DFT (r2SCAN) gives a Ga atom (neighbours O at 1.83, 1.84 and 1.84 Å; H at 1.71 Å; nearest metal Ga at 3.06 Å; 1.71 Å from the defect) at an O vacancy holding two H (charge +2; as one H on metal and a hydroxyl; the missing O was bonded to 2 Ga and 1 Zn; nearest metals Ga at 1.8 Å, Ga at 1.9 Å, Zn at 2.5 Å, Zn at 3.9 Å and Ga at 3.9 Å) in glassy InGaZnO₄ (remark: not checked against measurements; a learned potential made the glass; without the cell's charged background, about 0.2 eV higher per unit of positive charge; with the core hole its sign may differ) an initial-state chemical shift of the Ga 1s binding energy from its mean in the defect-free film of 0.85 eV and an initial-state Ga 1s core-level shift (CLS) from the same atom's binding energy in the pristine structure of 0.74 eV.